Calculated properties

[GGA-PBEsol] CoNi7Si3Ge [Pm, no. 6], +2.4% uniaxial strain along [001]: DOS within ~0.4 eV of EF = 0.449 states/eV per atom, elastic strain energy = 4.244 meV per atom, stress along the uniaxial loading direction (positive for tension) = 5.123 GPa